Relaxed structures from a DFT study of interstitial P in Zn2SnO4 (P4122)

They can include metastable forms and reference structures, such as a clean host or a free molecule. Learned potentials proposed many of the starting structures, and made any amorphous part.

A periodic cell (O64PSn16Zn32, charge +3), relaxed in HSE06 with forces of up to 0.28 eV/Å left:
113
Lattice="6.133 6.133 -8.6148 6.133 -6.133 -8.6148 -6.133 6.133 -8.6148" pbc="T T T"
Zn 4.741 6.117 -23.82
O 4.499 6.01 -21.846
Zn 6.161 4.826 -21.693
O 4.58 3.238 -21.625
O 7.655 3.265 -21.427
Zn 4.062 7.623 -20.825
O 2.891 4.562 -19.556
Sn 7.657 3.032 -19.411
O 5.997 5.018 -19.362
O 2.947 1.631 -19.28
O 9.069 1.578 -19.297
O 6.179 1.688 -19.343
O 2.787 7.78 -19.306
P 5.28 6.454 -19.205
Zn 4.295 4.237 -18.327
O 4.718 6.3 -17.69
O 7.704 2.998 -17.378
O 1.54 0.088 -17.3
O 7.679 0.114 -17.307
O 1.624 2.971 -17.342
O 1.684 6.203 -17.284
Sn 3.053 7.665 -17.259
O 1.584 9.092 -17.317
O 4.547 0.07 -17.185
O 10.672 0.11 -17.201
Sn 3.034 1.414 -17.213
Zn 6.115 1.393 -17.232
Sn 9.182 1.47 -17.23
Zn 0.064 7.502 -17.213
O 4.553 2.877 -17.103
Zn 1.553 4.586 -16.133
O 3.189 1.603 -15.16
O 9.297 1.638 -15.193
O 3.275 7.655 -15.212
Zn 4.752 0.022 -15.092
O -0.073 1.59 -15.142
O 6.042 1.601 -15.142
Sn -1.441 3.08 -15.095
Sn 4.678 3.085 -15.052
O 6.015 4.621 -15.071
O -0.026 7.699 -15.12
Sn -1.39 9.197 -15.064
O -0.045 10.7 -15.077
O 6.053 -1.559 -15.03
O -0.05 4.552 -14.99
O 3.221 4.595 -14.973
Zn -1.347 6.127 -15.031
Zn 4.739 6.178 -14.885
Zn 1.537 1.575 -14.002
Zn 7.649 1.58 -14.031
Zn 1.564 7.655 -13.994
O 4.502 -2.939 -13.024
Sn 9.157 -1.485 -13.026
Sn 3.069 -1.436 -12.98
O 4.549 -0.066 -12.988
O -1.624 3.177 -13.029
O 4.548 3.231 -13.01
Zn 6.128 -1.355 -12.93
O 7.725 -0.052 -12.898
Zn 0.003 4.704 -12.895
Sn 3.062 4.702 -12.898
Zn 6.141 4.754 -12.918
O -1.549 6.033 -12.935
O 4.555 6.061 -12.903
O 7.69 -2.932 -12.847
O 1.589 -0.051 -12.812
O 1.594 3.182 -12.755
O 7.696 3.217 -12.837
O 1.567 6.063 -12.837
Zn 4.637 1.576 -11.888
Zn -1.578 7.689 -11.882
O 2.964 -1.62 -10.878
O -3.219 4.553 -10.858
Sn 7.556 -3.062 -10.786
O 6.206 -1.555 -10.845
Zn 7.488 0.026 -10.79
Sn 7.499 3.119 -10.767
O 0.085 4.502 -10.783
O 2.959 4.6 -10.836
O 6.179 4.61 -10.824
Zn 1.349 6.152 -10.766
O 6.206 -4.546 -10.709
Zn 1.903 0.02 -10.721
O 6.18 1.585 -10.7
Sn 1.551 3.136 -10.705
O 3.03 1.66 -10.638
O 0.316 1.382 -10.468
Zn 4.656 -1.556 -9.652
Zn -1.578 4.582 -9.699
Zn 4.598 4.605 -9.666
O 1.658 2.95 -8.675
Zn 6.126 -4.711 -8.622
O 1.704 0.095 -8.613
Sn 3.198 1.468 -8.559
O 4.545 -3.191 -8.533
O 4.642 0.068 -8.547
O -1.525 2.888 -8.521
O 4.618 2.947 -8.504
Zn 0.282 1.499 -8.301
Zn -4.578 4.604 -7.584
Zn 1.575 -1.541 -7.503
Zn 1.548 4.638 -7.542
O 3.264 1.575 -6.512
Sn -1.443 3.095 -6.454
O 3.22 -1.565 -6.356
O -0.078 1.573 -6.411
O -2.948 4.531 -6.398
O 3.184 4.473 -6.441
Zn 1.623 1.549 -5.336
Sn 3.059 -1.433 -4.299
O 1.573 -0.07 -4.248
Zn -1.535 1.567 -3.207
Zn 1.391 0.021 -2.162

A periodic cell (O64PSn16Zn32, charge +2, net moment 1 μB), relaxed in HSE06 with forces of up to 0.21 eV/Å left:
113
Lattice="6.133 6.133 -8.6148 6.133 -6.133 -8.6148 -6.133 6.133 -8.6148" pbc="T T T"
Zn 4.844 6.128 -23.786
O 4.6 3.204 -21.634
Zn 6.355 4.526 -21.627
Sn 3.112 4.624 -21.522
O 4.901 5.966 -21.469
O 7.829 3.147 -21.433
Zn 3.432 8.13 -20.864
P 4.977 6.707 -20.025
O 2.976 4.54 -19.486
Sn 7.645 3.011 -19.37
O 6.317 4.521 -19.432
O 6.245 1.546 -19.323
O 2.942 1.607 -19.29
O 9.105 1.551 -19.265
O 2.626 7.79 -19.139
Zn 4.636 4.616 -18.292
O 1.584 0.11 -17.269
O 7.739 0.064 -17.264
O 7.754 2.915 -17.303
O 1.604 2.953 -17.315
O 4.569 0.077 -17.199
O 10.726 0.098 -17.188
Zn 0.03 1.439 -17.229
Zn 6.141 1.382 -17.245
Sn 9.224 1.442 -17.204
Sn 3.09 1.465 -17.23
O 1.563 6.219 -17.223
Zn -0.008 7.506 -17.191
Sn 3.027 7.61 -17.155
O 1.529 9.127 -17.221
O 4.569 2.959 -17.143
O 4.565 6.254 -17.128
Zn 1.564 4.583 -16.134
Zn 7.689 4.572 -16.148
O 3.225 1.594 -15.173
O 6.048 1.577 -15.16
Zn 4.751 0 -15.101
O -0.069 1.594 -15.101
O 9.39 1.582 -15.122
Sn -1.423 3.117 -15.093
Sn 4.691 3.086 -15.084
Zn -1.381 6.153 -15.066
O -0.076 7.716 -15.112
O 3.219 7.75 -15.128
Sn -1.426 9.209 -15.09
O 3.27 -1.571 -14.982
O 6.117 -1.562 -15.019
O -0.063 4.595 -15.017
O 3.21 4.562 -14.979
O 6.075 4.565 -14.997
Zn 4.715 6.141 -15.045
O -0.044 10.694 -15.032
O 9.405 -1.515 -14.946
Zn 7.635 1.53 -14.112
Zn 1.578 1.515 -13.994
Zn 1.564 7.65 -13.993
O -1.597 3.346 -13.057
O 4.631 -2.927 -13.018
O 4.654 -0.064 -12.976
O 4.57 3.231 -13.02
O -1.58 6.123 -12.967
O 4.519 6.088 -12.969
Sn 3.185 -1.462 -12.917
Zn 6.213 -1.357 -12.934
O 1.681 -0.138 -12.894
Sn 3.056 4.693 -12.931
Zn -0.015 4.777 -12.912
Zn 6.079 4.822 -12.927
O 1.557 6.044 -12.852
O 7.734 -2.9 -12.824
O 7.911 0.009 -12.845
O 7.877 3.087 -12.755
O 1.61 3.179 -12.837
Zn 4.57 1.575 -11.877
Zn -1.525 7.707 -11.807
O 0.184 1.334 -11.055
O 3.032 -1.639 -10.856
O 2.918 4.543 -10.864
O -3.25 4.567 -10.864
O 6.249 -1.525 -10.826
Sn 1.475 3.057 -10.807
O 0.059 4.481 -10.819
O 6.134 4.668 -10.847
O 6.226 -4.512 -10.712
Sn 7.6 -3.033 -10.748
Zn 1.652 -0.131 -10.738
Zn 7.453 0.058 -10.718
O 2.918 1.573 -10.678
O 6.097 1.637 -10.662
Zn 1.391 6.095 -10.745
Sn 7.414 3.178 -10.637
Zn 4.644 -1.542 -9.663
Zn -1.582 4.572 -9.694
Zn 4.527 4.615 -9.684
O 1.506 2.875 -8.758
O 1.577 0.075 -8.678
Sn 3.068 1.456 -8.608
O 4.568 -3.192 -8.513
O 4.548 0.088 -8.547
Zn 0.04 1.342 -8.458
O -1.565 2.905 -8.532
O 4.496 2.974 -8.515
Zn -4.524 4.638 -7.508
Zn 1.576 4.575 -7.55
O 3.184 1.637 -6.556
O -0.062 1.572 -6.459
Sn -1.401 3.083 -6.463
O 3.187 -1.54 -6.377
Zn 1.563 1.59 -5.365
Sn 3.036 -1.326 -4.324
O 1.518 -0.041 -4.251
Zn -1.529 1.569 -3.221
Zn 1.399 0.059 -2.134

A periodic cell (O64PSn16Zn32, charge +1), relaxed in HSE06:
113
Lattice="6.133 6.133 -8.6148 6.133 -6.133 -8.6148 -6.133 6.133 -8.6148" pbc="T T T"
Zn 4.776 6.143 -23.649
O 4.544 3.205 -21.581
O 4.544 6.048 -21.59
Zn 6.131 4.763 -21.527
O 7.699 3.246 -21.437
Zn 4.524 7.668 -20.468
O 2.902 4.541 -19.471
Sn 7.581 3.137 -19.373
O 6.189 4.585 -19.408
O 2.903 1.578 -19.281
O 6.157 1.655 -19.334
O 9.104 1.793 -19.277
O 2.907 7.702 -19.29
Zn 4.542 4.6 -18.312
O 1.584 0.067 -17.261
Zn 6.027 1.549 -17.272
Sn 9.278 1.465 -17.29
O 7.663 2.801 -17.301
O 1.562 2.926 -17.334
O 1.563 6.216 -17.287
O 1.57 9.075 -17.327
O 4.599 0.119 -17.197
Sn 3.051 1.446 -17.224
Zn 0.067 1.471 -17.177
O 4.535 6.215 -17.175
Zn -0.011 7.472 -17.201
Sn 3.052 7.597 -17.232
O 10.831 0.187 -17.079
O 4.509 2.955 -17.135
Zn 1.496 4.587 -16.19
Zn 7.668 4.519 -16.126
O 9.281 1.548 -15.23
O 3.188 1.589 -15.162
O 6.05 1.563 -15.168
O 3.176 7.75 -15.186
Zn 4.73 0.01 -15.078
O -0.074 1.606 -15.061
Sn -1.495 3.044 -15.077
Sn 4.667 3.055 -15.057
O 3.168 4.522 -15.075
Zn -1.394 6.106 -15.055
Zn 4.775 6.124 -15.125
O -0.083 7.661 -15.074
O 3.199 -1.554 -14.979
O 6.023 -1.561 -14.999
O -0.114 4.519 -15.047
O 6.041 4.522 -15.03
Sn -1.44 9.132 -14.998
O -0.093 10.663 -15.039
Zn 1.551 7.781 -14.052
Zn 7.661 1.546 -14.006
Zn 1.555 1.591 -13.96
Sn 3.004 4.778 -13.081
O 1.442 6.065 -13.105
O 4.553 6.099 -13.122
O 4.521 -2.904 -13.011
O 4.543 -0.03 -12.968
O -1.642 3.167 -13.024
O 4.473 3.259 -12.995
Zn -0.072 4.646 -12.999
O -1.616 6.04 -12.965
Sn 3.06 -1.404 -12.919
Zn 6.098 -1.362 -12.898
Sn 9.184 -1.446 -12.905
O 7.694 -0.078 -12.882
O 1.554 -0.047 -12.866
Zn 6.074 4.756 -12.9
O 7.71 -2.936 -12.838
O 7.673 3.188 -12.833
O 1.602 3.264 -12.764
Zn -1.644 7.678 -11.868
Zn 4.568 7.662 -11.882
Zn 4.524 1.583 -11.803
O 3.032 5.496 -11.163
Zn 1.045 6.255 -11.17
O 2.911 -1.513 -10.856
O -3.236 4.535 -10.865
O -0.072 4.604 -10.902
Sn 7.543 -3.077 -10.787
O 6.191 -1.573 -10.825
Zn 1.392 0.018 -10.757
Zn 7.491 0.001 -10.767
Sn 7.563 3.041 -10.777
O 6.225 4.554 -10.776
O 6.187 -4.568 -10.73
O 0.001 1.541 -10.702
O 6.179 1.569 -10.722
Sn 1.279 3.038 -10.7
O 2.888 1.581 -10.617
P 2.822 4.696 -9.818
Zn 4.567 -1.546 -9.707
Zn -1.624 4.598 -9.68
Zn 5.022 4.523 -9.281
O 1.947 5.765 -8.914
O 1.563 -0.019 -8.648
Sn 3.052 1.366 -8.565
O 4.54 -3.161 -8.513
O 4.548 0.018 -8.532
Zn 0.001 1.304 -8.546
O 1.488 2.729 -8.506
O -1.61 2.958 -8.513
O 4.641 2.77 -8.406
Zn -4.563 4.572 -7.514
Zn 1.53 4.285 -7.309
O 3.19 1.53 -6.496
O -0.103 1.582 -6.471
O 3.16 -1.622 -6.354
Sn -1.474 3.065 -6.449
O 3.212 4.497 -6.341
Zn 1.526 1.519 -5.362
Sn 3.02 -1.455 -4.302
O 1.525 -0.097 -4.24
Zn 1.375 0.003 -2.143

A periodic cell (O64PSn16Zn32, net moment 1 μB), relaxed in HSE06:
113
Lattice="6.133 6.133 -8.6148 6.133 -6.133 -8.6148 -6.133 6.133 -8.6148" pbc="T T T"
Zn 4.781 6.14 -23.711
O 6.085 4.575 -23.615
O 4.472 6.002 -21.7
O 4.544 3.191 -21.631
O 7.759 3.193 -21.454
Zn 6.123 4.778 -21.486
Zn 3.851 7.694 -20.951
O 6.229 4.419 -19.472
O 2.943 4.551 -19.499
Sn 7.606 3.002 -19.408
O 6.215 1.547 -19.328
O 2.933 1.588 -19.288
O 9.099 1.558 -19.283
O 2.791 7.677 -19.292
Zn 4.627 4.638 -18.324
O 1.575 0.084 -17.278
O 7.724 0.069 -17.262
Zn 6.124 1.369 -17.25
O 1.595 2.945 -17.314
O 7.733 2.908 -17.334
O 1.562 6.221 -17.274
O 1.607 9.083 -17.318
O 4.551 0.06 -17.187
O 10.715 0.09 -17.154
Zn 0.023 1.408 -17.218
Sn 3.074 1.446 -17.224
Sn 9.205 1.437 -17.213
Zn 0.025 7.539 -17.222
Sn 3.079 7.563 -17.228
O 4.55 2.931 -17.143
O 4.453 6.117 -17.007
Zn 1.585 4.604 -16.151
Zn 7.701 4.517 -16.126
O 3.192 1.592 -15.162
O 6.034 1.569 -15.153
O 9.334 1.628 -15.159
O 3.2 7.764 -15.166
Zn 4.725 0.003 -15.087
O -0.074 1.613 -15.122
Sn -1.428 3.131 -15.133
Sn 4.679 3.076 -15.089
Zn -1.36 6.161 -15.069
O -0.052 7.728 -15.129
Sn -1.413 9.216 -15.064
O 3.211 -1.565 -14.993
O 6.075 4.543 -15.009
O -0.048 4.601 -15.036
O 3.212 4.555 -14.977
Zn 4.716 6.13 -15.021
Zn 7.624 1.556 -14.056
Zn 1.57 7.71 -14.013
Zn 1.534 1.591 -13.945
O -1.654 3.3 -13.127
O 4.559 -2.916 -13.025
Sn 9.158 -1.503 -12.957
O 4.56 -0.067 -12.974
O 4.573 3.219 -13.019
O -1.564 6.092 -12.976
O 4.586 6.083 -12.965
Sn 3.07 -1.442 -12.938
Zn 6.121 -1.377 -12.926
O 7.718 -0.056 -12.894
O 1.651 3.299 -12.879
Sn 3.093 4.729 -12.935
Zn 6.136 4.734 -12.929
Zn 0.031 4.802 -12.923
O 1.613 6.107 -12.876
O 7.687 -2.945 -12.823
O 1.587 -0.071 -12.824
O 7.761 3.172 -12.825
Zn 4.573 1.566 -11.856
Zn -1.537 7.699 -11.832
P -0.302 1.792 -11.309
O 2.978 -1.63 -10.861
O -3.199 4.547 -10.883
O 3.012 4.586 -10.85
Sn 7.594 -3.05 -10.75
O 6.218 -1.564 -10.828
Zn 7.475 0.013 -10.761
Sn 7.547 3.095 -10.754
O 6.214 4.598 -10.826
O 0.121 4.686 -10.822
Zn 1.425 6.174 -10.778
O 6.222 -4.54 -10.707
O 6.169 1.609 -10.713
Sn 1.557 3.178 -10.737
Zn 1.595 -0.152 -10.644
O 2.957 1.559 -10.638
O -0.207 0.648 -10.249
Zn 4.613 -1.534 -9.683
Zn -1.524 4.567 -9.731
Zn 4.629 4.603 -9.658
O 1.601 2.896 -8.676
O 1.692 0.029 -8.568
O 4.61 0.085 -8.562
Sn 3.122 1.45 -8.585
O 4.554 -3.194 -8.548
O -1.557 2.898 -8.539
O 4.578 2.954 -8.51
Zn 0.084 1.257 -8.39
Zn -4.569 4.591 -7.536
Zn 1.55 4.57 -7.538
O 3.235 1.595 -6.534
Sn -1.445 3.082 -6.476
O 3.206 -1.528 -6.404
O -0.072 1.578 -6.445
O 3.183 4.501 -6.396
O -0.076 4.567 -6.415
Zn 1.588 1.559 -5.377
Sn 3.055 -1.386 -4.338
O 1.554 -0.06 -4.257
Zn -1.519 1.582 -3.233
Zn 1.408 0.022 -2.149

A periodic cell (O64PSn16Zn32, net moment 1 μB), relaxed in HSE06 with forces of up to 0.23 eV/Å left:
113
Lattice="6.133 6.133 -8.6148 6.133 -6.133 -8.6148 -6.133 6.133 -8.6148" pbc="T T T"
Zn 4.859 6.142 -23.705
O 4.579 3.167 -21.641
Zn 6.343 4.495 -21.594
Sn 3.11 4.623 -21.524
O 4.89 5.871 -21.527
O 7.846 3.128 -21.442
Zn 3.557 8.223 -20.816
P 4.896 6.69 -20.036
O 2.927 4.526 -19.489
Sn 7.682 2.972 -19.372
O 6.362 4.451 -19.439
O 6.262 1.516 -19.318
O 2.936 1.602 -19.291
O 9.132 1.518 -19.248
O 2.608 7.786 -19.101
Zn 4.648 4.744 -18.39
O 1.601 0.117 -17.26
O 7.743 0.052 -17.251
O 1.594 2.949 -17.313
O 7.774 2.894 -17.293
O 4.582 0.091 -17.195
Zn 0.036 1.425 -17.208
Zn 6.153 1.399 -17.24
Sn 9.24 1.418 -17.174
Sn 3.107 1.489 -17.235
O 4.575 2.996 -17.162
O 1.549 6.216 -17.218
O 1.507 9.144 -17.213
O 10.743 0.074 -17.148
O 4.545 6.265 -17.061
Sn 3.006 7.615 -17.137
Zn 7.688 4.562 -16.157
Zn 1.576 4.582 -16.144
O 3.239 1.604 -15.174
O 6.071 1.59 -15.151
Zn 4.761 0.015 -15.098
O -0.053 1.612 -15.094
O 9.408 1.593 -15.1
Sn -1.41 3.137 -15.095
Sn 4.705 3.1 -15.103
Zn -1.389 6.161 -15.084
O -0.076 7.713 -15.128
O 3.207 7.769 -15.114
Sn -1.431 9.208 -15.098
O 3.271 -1.56 -14.984
O 6.111 -1.556 -15.03
O 9.388 -1.538 -14.957
O -0.054 4.621 -15.047
O 3.21 4.562 -14.976
O 6.091 4.574 -14.984
Zn 4.721 6.151 -15.031
O -0.04 10.681 -15.026
Zn 7.659 1.528 -14.071
Zn 1.592 1.509 -13.996
Zn 1.553 7.648 -14.001
O -1.552 3.471 -13.083
O 4.636 -2.928 -13.018
O 4.647 -0.057 -12.984
O 4.581 3.23 -13.023
O 4.519 6.089 -12.968
O -1.591 6.176 -12.983
Sn 3.181 -1.459 -12.917
Zn 6.211 -1.353 -12.94
O 1.673 -0.141 -12.901
O 7.848 -0.036 -12.86
O 1.606 3.173 -12.855
Sn 3.056 4.682 -12.929
Zn -0.019 4.833 -12.921
Zn 6.076 4.819 -12.919
O 7.723 -2.917 -12.834
O 1.565 6.048 -12.846
O 7.927 3.087 -12.744
Zn 4.561 1.573 -11.875
Zn -1.518 7.722 -11.788
O 0.176 1.302 -10.993
O 3.044 -1.648 -10.861
O 2.901 4.516 -10.864
O -3.247 4.584 -10.863
Sn 7.578 -3.04 -10.756
O 6.233 -1.526 -10.825
Sn 1.427 3.017 -10.83
O 0.049 4.486 -10.82
O 6.132 4.665 -10.845
O 6.217 -4.529 -10.699
Zn 1.6 -0.157 -10.743
Zn 7.471 0.052 -10.733
O 2.909 1.558 -10.693
O 6.095 1.636 -10.676
Zn 1.396 6.062 -10.718
Sn 7.424 3.172 -10.643
Zn 4.64 -1.547 -9.667
Zn -1.585 4.587 -9.691
Zn 4.517 4.612 -9.681
O 1.493 2.867 -8.765
O 1.564 0.058 -8.678
O 4.543 0.085 -8.561
Sn 3.054 1.447 -8.626
Zn 6.116 1.372 -8.595
O 4.576 -3.197 -8.514
Zn 0.02 1.336 -8.494
O -1.582 2.92 -8.536
O 4.492 2.964 -8.53
Zn -4.531 4.646 -7.498
Zn 1.58 4.553 -7.548
O 3.179 1.625 -6.574
O -0.061 1.58 -6.473
Sn -1.4 3.09 -6.468
O 3.182 -1.523 -6.394
Zn 1.563 1.597 -5.382
Sn 3.035 -1.288 -4.335
O 1.5 -0.025 -4.248
Zn -1.522 1.568 -3.223
Zn 1.403 0.052 -2.119

A periodic cell (O64PSn16Zn32, charge -1), relaxed in HSE06 with forces of up to 0.15 eV/Å left:
113
Lattice="6.133 6.133 -8.6148 6.133 -6.133 -8.6148 -6.133 6.133 -8.6148" pbc="T T T"
Zn 4.752 6.152 -23.68
O 6.078 4.584 -23.592
O 4.44 6.019 -21.671
O 4.525 3.187 -21.628
Zn 6.109 4.804 -21.457
O 7.81 3.118 -21.449
Zn 3.939 7.761 -20.796
O 6.179 4.326 -19.507
O 2.93 4.549 -19.492
Sn 7.603 2.983 -19.414
O 6.212 1.529 -19.309
O 9.114 1.548 -19.265
O 2.93 1.584 -19.262
O 2.74 7.684 -19.288
Zn 4.638 4.612 -18.342
O 1.565 0.078 -17.264
O 1.586 2.948 -17.301
O 7.728 2.909 -17.337
O 1.56 6.217 -17.269
O 1.593 9.091 -17.314
O 4.536 0.051 -17.177
O 7.724 0.078 -17.247
Zn 0.018 1.407 -17.194
Sn 3.062 1.446 -17.181
Zn 6.111 1.362 -17.239
Sn 9.199 1.445 -17.197
Zn 0.024 7.544 -17.216
Sn 3.071 7.565 -17.246
O 10.704 0.091 -17.136
O 4.549 2.928 -17.138
O 4.481 6.14 -17.093
Zn 7.691 4.52 -16.134
Zn 1.581 4.597 -16.13
O 3.225 7.741 -15.194
Zn 4.703 0.011 -15.069
O -0.112 1.62 -15.129
O 3.195 1.584 -15.14
O 6.038 1.568 -15.137
O 9.312 1.641 -15.15
Sn -1.452 3.144 -15.122
Sn 4.656 3.058 -15.076
O -0.071 4.617 -15.052
Zn 4.743 6.116 -15.078
Zn -1.376 6.173 -15.074
O -0.056 7.738 -15.133
Sn -1.416 9.226 -15.054
O 6.065 4.531 -15.021
O 3.239 4.596 -14.998
Zn 7.629 1.56 -14.03
Zn 1.583 7.705 -14.047
Zn 1.241 1.57 -13.644
O 4.614 -2.964 -13.053
O -1.671 3.335 -13.127
O 4.574 -0.104 -12.967
O 4.57 3.231 -13.012
O -1.577 6.115 -12.977
O 4.613 6.099 -12.979
Sn 3.117 -1.532 -12.949
Sn 9.149 -1.496 -12.946
Zn 6.135 -1.394 -12.94
O 7.692 -0.066 -12.886
O 1.638 3.434 -12.917
Zn 6.139 4.732 -12.941
Zn 0.037 4.838 -12.924
Sn 3.108 4.772 -12.942
O 1.627 6.155 -12.872
O 7.685 -2.954 -12.819
O 1.653 -0.22 -12.84
O 7.726 3.201 -12.82
Zn 4.557 1.556 -11.874
Zn -1.536 7.71 -11.811
P -0.106 1.699 -11.527
O 3.012 -1.682 -10.853
O -3.22 4.558 -10.88
O 6.215 -1.576 -10.818
Zn 7.445 0.014 -10.763
O 2.998 4.601 -10.847
O 6.193 4.616 -10.816
O 0.102 4.753 -10.809
Zn 1.442 6.186 -10.773
O 6.221 -4.541 -10.687
Sn 7.598 -3.055 -10.739
Zn 1.729 -0.161 -10.673
O 6.15 1.616 -10.714
Sn 7.515 3.11 -10.749
Sn 1.499 3.22 -10.74
O 2.981 1.576 -10.642
O -0.008 0.587 -10.366
Zn 4.623 -1.533 -9.66
Zn -1.529 4.571 -9.741
Zn 4.602 4.613 -9.653
O 1.6 2.915 -8.682
O 1.724 0.027 -8.55
O 4.608 0.102 -8.565
Sn 3.115 1.477 -8.595
O -1.556 2.889 -8.575
O 4.546 -3.188 -8.537
Zn 0.071 1.235 -8.52
O 4.58 2.973 -8.499
Zn -4.571 4.596 -7.51
Zn 1.553 4.577 -7.542
O -0.05 1.558 -6.519
O 3.235 1.609 -6.538
Sn -1.412 3.059 -6.521
O 3.189 -1.509 -6.403
O -2.899 4.52 -6.396
O 3.18 4.514 -6.387
O -0.072 4.561 -6.429
Zn 1.576 1.563 -5.403
Sn 3.043 -1.367 -4.337
O 1.546 -0.04 -4.257
Zn -1.51 1.568 -3.22
Zn 1.405 0.025 -2.134

A periodic cell (O64PSn16Zn32, charge +5), relaxed in DD-RSH-CAM with forces of up to 0.12 eV/Å left:
113
Lattice="6.133 6.133 -8.6148 6.133 -6.133 -8.6148 -6.133 6.133 -8.6148" pbc="T T T"
Zn 4.761 6.13 -23.911
O 6.056 4.624 -23.647
Zn 6.346 4.623 -21.711
O 4.635 3.347 -21.607
O 7.752 3.202 -21.416
Zn 3.719 7.943 -20.876
O 4.611 6.17 -20.707
O 2.787 4.502 -19.525
Sn 7.679 3.032 -19.386
O 6.246 4.877 -19.45
P 5.41 6.149 -19.388
O 2.909 1.61 -19.275
O 9.075 1.577 -19.275
O 6.235 1.671 -19.34
O 2.787 7.794 -19.245
O 4.614 6.13 -18.068
Zn 3.734 4.353 -17.904
O 7.744 2.994 -17.366
O 1.537 0.112 -17.277
O 7.71 0.13 -17.288
Zn 6.118 1.404 -17.256
O 1.693 3.026 -17.349
O 1.742 6.182 -17.281
Sn 3.027 7.704 -17.25
O 1.565 9.11 -17.304
O 4.552 0.065 -17.202
O 10.671 0.123 -17.245
Sn 3.05 1.403 -17.214
Sn 9.195 1.486 -17.223
Zn 0.031 7.535 -17.209
O 4.528 2.879 -17.091
Zn 1.504 4.599 -16.062
O 3.202 1.576 -15.17
O 6.037 1.578 -15.163
O 9.371 1.588 -15.151
O 3.298 7.638 -15.244
Zn 4.75 -0.003 -15.114
O -0.123 1.571 -15.098
Sn -1.449 3.11 -15.104
Sn 4.684 3.052 -15.054
O 6.009 4.593 -15.059
O -0.052 7.753 -15.124
Sn -1.41 9.234 -15.072
O -0.094 4.585 -14.994
O 3.239 4.576 -15.003
Zn -1.382 6.167 -15.042
O 9.431 -1.474 -14.913
Zn 4.76 6.169 -14.86
Zn 7.634 1.563 -14.096
Zn 1.55 1.536 -14.009
Zn 1.569 7.631 -14.006
O 4.56 -2.969 -13.052
O -1.605 3.285 -13.065
Sn 3.156 -1.477 -12.972
O 4.603 -0.087 -12.992
O 4.563 3.223 -13.025
O -1.58 6.099 -12.954
O 7.698 -2.945 -12.852
Sn 9.161 -1.54 -12.906
Zn 6.163 -1.371 -12.946
O 1.652 -0.123 -12.866
O 7.877 -0.018 -12.874
Sn 3.06 4.678 -12.931
Zn 6.118 4.747 -12.919
Zn -0.014 4.758 -12.9
O 1.577 6.035 -12.869
O 4.536 6.042 -12.911
O 7.832 3.133 -12.805
O 1.61 3.17 -12.79
Zn 4.646 1.569 -11.888
Zn -1.558 7.703 -11.803
Zn 4.58 7.675 -11.817
O 2.99 -1.633 -10.893
O 6.197 -1.564 -10.862
O -3.224 4.554 -10.881
O 2.943 4.588 -10.879
O 6.192 4.6 -10.852
Sn 7.497 -3.101 -10.787
Zn 1.936 0.017 -10.773
Zn 7.465 0.016 -10.77
Sn 1.547 3.133 -10.77
Sn 7.497 3.131 -10.753
O 0.103 4.493 -10.815
Zn 1.407 6.149 -10.772
O 6.193 -4.57 -10.691
O 0.12 1.283 -10.712
O 6.196 1.595 -10.679
O 2.991 1.665 -10.649
Zn 4.646 -1.538 -9.653
Zn -1.557 4.594 -9.739
Zn 4.581 4.622 -9.723
O 1.651 0.154 -8.677
O 1.618 2.963 -8.74
Zn 6.12 -4.714 -8.623
Sn 3.154 1.507 -8.572
O 4.563 -3.192 -8.517
O 4.603 0.118 -8.549
O -1.498 2.817 -8.549
O 4.559 2.999 -8.488
Zn 0.213 1.539 -8.445
Zn -4.559 4.631 -7.554
Zn 1.551 -1.504 -7.532
Zn 1.569 4.668 -7.535
O -0.076 1.541 -6.508
O 3.231 1.672 -6.532
Sn -1.409 3.064 -6.468
O 3.203 -1.545 -6.372
O -2.903 4.492 -6.397
O -0.052 4.545 -6.417
Zn 1.575 1.533 -5.372
Sn 3.051 -1.372 -4.328
O 1.537 -0.082 -4.265
Zn 1.4 0.015 -2.156
